At the r2SCAN+rVV10 level, a free-standing (112) film of 6 cation layers cut from anatase (I41/amd) TiO2 (with 1 × (O replaced by NH) on each face per 29 Å² cell) (remark: not checked against measurements; these methods wrongly put other TiO2 phases below rutile) shows an energy relative to the bulk rutile (P42/mnm) phase and free NH3 and H2O at 0 K of 536.6 meV per cation and an energy of the crystal that it was cut from relative to the bulk rutile (P42/mnm) phase of -4.3 meV per cation.